Simulation summary

Compound & Case & Method & Remark & ¹⁷O quadrupole coupling constant (C_Q) [MHz] & Quadrupolar asymmetry parameter ηQ \\
\hline
amorphous InGaZnO4 (cooled at 3 K/ps) & O atom (bonded to 1 In and 2 Ga; to 2 In and 2 Ga without the defect; 1.81 Å from the defect) at interstitial H (charge +1; as a hydroxyl; nearest metals Ga at 2.5 Å, Ga at 2.5 Å, In at 2.7 Å, In at 2.7 Å and In at 3.0 Å) & r²SCAN & such values missed their lab check; a learned potential made the glass & 3.57 & 0.66 \\